r2SCAN+U predicts that VNb3O8 (space group Cm, #8) has a DOS at the Fermi level of 0.17 per eV per atom.

r2SCAN+rVV10 gives PdS6Br2 (space group P-1, #2) an energy spacing of the two uppermost valence bands of 0.08 eV.

r2SCAN+U+rVV10 gives MoCsH2Cl8 (space group P-1, #2) an avg. spin mag. moment per Mo (own + induced) of 1 μB.

DFT-r2SCAN gives La2Pt4CuSb3 (space group P-4m2) a cell volume per atom of 21.7 Å^3/atom.

r2SCAN+rVV10 gives C15H14CoN2O4 (space group P-1, #2) an in-plane electron mass of 2.4 m0, an electron DOS effective mass of 5.1 m0, a Nc at 300 K of 2.9e+20 cm⁻³, a gap to the next-higher conduction band in the same spin channel of 0.01 eV, a hole DOS mass mdh of 22 m0 and a Nv at 300 K of 2.6e+21 cm⁻³.

DFT-r2SCAN gives CuCoLa2C (space group P4/mmm, #123) an optical absorption per unit volume of a small spherical particle in water between 400 and 700 nm of 20 μm²/μm³ and an optical absorption per unit volume of a small spherical particle in water between 700 and 1350 nm of 6.6 μm²/μm³.

r2SCAN+rVV10 predicts that NH4F·NH3 (space group Pca21, #29) has a second-order elastic constant C44 of 8.3 GPa, a second-order elastic constant C55 of 7.3 GPa and a second-order elastic constant C66 of 8.2 GPa.

r2SCAN+rVV10 predicts that WTa3Se8 (space group Cm, #8) has a bulk resistivity times mean free path along the axis where the product is largest of 187 ×10⁻¹⁶ Ω m² and a spin polarization of the current of 62 %.

DFT-r2SCAN predicts that the 121Sb Mössbauer effect in Ni4La2Sb3As (space group P-4m2, #115) has an average isomer shift relative to InSb of 1.65 mm/s.

r2SCAN+rVV10 predicts that AlPSe (space group P21/m, #11) has a second-order elastic constant C46 of -9.3 GPa.

DFT-r2SCAN predicts that CdNiMgLa (space group Cmc21, #36) has a formation enthalpy of -0.30 eV per atom.

DFT-r2SCAN gives KTh2P3O12 (space group C2/c, #15) a mh* (∥ b) of 2.0 m0, a hole effective mass at 2 degrees from the crystallographic c direction of 5.4 m0 and a hole effective mass at 2° from the normal to the bc plane of 46 m0.